{"compound": "CdI2-type TiCl2", "space_group": "P-3m1, #164", "system": "(11-21)-oriented surface, terminated by a half layer of Cl over a half layer of Ti, a half layer of Cl and Cl, from the bulk band edges", "method": "DFT-HSE06", "IP [eV]": 5.1}
{"compound": "cubic DyNiBi", "space_group": "F-43m, #216", "system": "(110)-oriented surface, terminated by DyNiBi over DyNiBi, from the bulk band edges", "method": "DFT-r2SCAN", "remark": "4f levels left out", "IP [eV]": 3.6}
{"compound": "PbSnTe2", "space_group": "P4/mmm", "system": "(100) surface, ending in half a plane of PbTe over SnTe, from the bulk band edges", "method": "DFT-HSE06", "IP [eV]": 3.9}
{"compound": "cubic ZnBe3Te4", "space_group": "P-43m, #215", "system": "(110)-oriented surface, terminated by Be2Te2 over ZnBeTe2, from the bulk band edges", "method": "DFT-r2SCAN", "IP [eV]": 5.5}